amorphous oxide with a metal composition of In:Ga:Zn = 1:2:1, O atom (neighbours Ga at 1.86 Å (which has 3 O), Ga at 1.95 Å (4 O), In at 2.16 Å (5 O); 1.93 Å from the defect) at an O vacancy holding one H (charge 0; as H on metal; the missing O was bonded to 1 In, 1 Ga and 1 Zn; nearest metals In at 2.0 Å, Zn at 2.1 Å, Ga at 2.5 Å, Ga at 3.2 Å and Zn at 3.5 Å) by r2SCAN (remark: a learned potential made the glass; this form is never the stable one in HSE06) → net s spin on the atom (in its PAW sphere) 0.003 electrons, net p spin on the atom (in its PAW sphere) 0.068 electrons
polar orthorhombic (Pca21) HfO2 with Nd on 6.25% of the cation sites and compensating vacancies on 1.56% of the O sites, (111) film, -2% biaxial strain, one Hf30Nd2O63 SQS by r2SCAN (remark: not checked against measurements) → mean static permittivity (at fixed strain) 21.6, static permittivity normal to the film (at fixed strain) 23.6, mean optical permittivity 4.67, static permittivity along the long axis a (at fixed strain) 19.0, static permittivity along b (at fixed strain) 22.6, static permittivity along the polar axis c (at fixed strain) 23.2